Calculated properties

Si dangling bond with two Ge back bonds and one Si back bond near the interface between a HfO₂/SiO₂ stack and Si₀.₇₅Ge₀.₂₅(001) strained to the Si lattice constant, 0.6 Å into the Si0.75Ge0.25 from interface 4, the lower (001) face of Si0.75Ge0.25 against SiO2, total charge 0, reaction: Si-H → H in one of that atom's back bonds
functional: HISS + transition-state theory with a kT/h prefactor
remark: one path at one site in one model; the same calculation in HSE06 missed its lab check
log10 kf (kf in s⁻¹, ZPE-corrected) at 125 °C: -8.3
log10 kf (kf in s⁻¹, ZPE-corrected) at 400 °C: 0.6
log10(k_rev/s⁻¹) with zero-point energy correction at 125 °C: 9.8
log10(k_rev/s⁻¹) with zero-point energy correction at 400 °C: 11.3

non-defect O atom near the interface of a-InGaZnO₄ with an a-Al₂O₃ overlayer, 0.6 Å into the amorphous Al2O3 from interface 1, total charge +1, reaction: O-H → H on another O, sought towards the channel's middle
functional: HSE06 + transition-state theory with a kT/h prefactor
remark: one path at one site in one model; not checked against measurements
log10 kf (kf in s⁻¹, ZPE-corrected) at 125 °C: 8.1
log10 kf (kf in s⁻¹, ZPE-corrected) at 400 °C: 10.3
log10(k_rev/s⁻¹) with zero-point energy correction at 125 °C: -6.4
log10(k_rev/s⁻¹) with zero-point energy correction at 400 °C: 1.7

N DB with two Si back bonds near the Si₃N₄/Al₀.₂₅Ga₀.₇₅N interfaces on the polar faces, 2.7 Å into the amorphous Si3N4 from interface 1, the metal face, (0001), of Al0.25Ga0.75N against Si3N4, total charge 0, reaction: N• + H2 → N-H + H
functional: r²SCAN + transition-state theory with a kT/h prefactor
remark: one path at one site in one model; the released atom ends up bonded, not free; not checked against measurements
log10 kf (kf in s⁻¹, ZPE-corrected) at 125 °C: 10.6
log10 kf (kf in s⁻¹, ZPE-corrected) at 400 °C: 11.8
log10(k_rev/s⁻¹) with zero-point energy correction at 125 °C: -7.1
log10(k_rev/s⁻¹) with zero-point energy correction at 400 °C: 1.3

a regular In-O bond near the interface of amorphous HfO2 on amorphous InGaZn4O7, 0.7 Å into the amorphous InGaZn4O7 from interface 2, total charge 0, reaction: In-O + H2 → In-H + H-O
functional: RPBE + transition-state theory with a kT/h prefactor
remark: one path at one site in one model; not checked against measurements
log10 kf (kf in s⁻¹, ZPE-corrected) at 125 °C: -4.7
log10 kf (kf in s⁻¹, ZPE-corrected) at 400 °C: 2.7
log10(k_rev/s⁻¹) with zero-point energy correction at 125 °C: 0.6
log10(k_rev/s⁻¹) with zero-point energy correction at 400 °C: 5.8